Simulation summary

HISS run on a C dangling bond (backed by three Si) near the interface of SiO2 on the polar faces of 4H-SiC (model 3), 0.8 Å into the 4H-SiC from interface 2, the C face, (000-1), of 4H-SiC against SiO2, total charge 0, reaction: C-H → bare C + H on a nearby anion (remark: one path at one site in one model; the same calculation in HSE06 missed its lab check) finished: forward barrier = 3.12 eV
r2SCAN run on a regular Si-Si bond near the interface of SiO2 on Si0.75Ge0.25(001) strained to Si, 1.6 Å into the Si0.75Ge0.25 from interface 1, total charge 0, reaction: Si-Si + H2S → Si-SH + H-Si (remark: one path at one site in one model; an end point may not be fully relaxed; more than one step, with one saddle converged; the reactants have a lower arrangement; not checked against measurements) finished: forward barrier = 2.03 eV
HSE06 run on threefold-coordinated Si atom (two Si neighbors, one O neighbor, one dangling bond) near the substrate interface in Si(001)/SiO₂/HfO₂ model 2, 0.5 Å into the Si from interface 4, the lower (001) face of Si against SiO2, total charge -1, reaction: Si-H → H in one of that atom's back bonds (remark: one path at one site in one model; a carrier stays in the bands, so the reacting atoms have another charge; this method missed its lab check) finished: forward barrier = 2.05 eV, reverse barrier = 0.13 eV, reaction energy (final less initial state) = 1.92 eV
r2SCAN run on SiO₂ on (001)-oriented Si, Si dangling bond (backed by three Si, a centre of the Pb family) near the interface, 0.9 Å into the Si from interface 1, total charge 0, reaction: Si-H + HF → Si-F + H2 (remark: one path at one site in one model; not checked against measurements) finished: forward barrier = 1.41 eV, reverse barrier = 2.24 eV, reaction energy (final less initial state) = -0.83 eV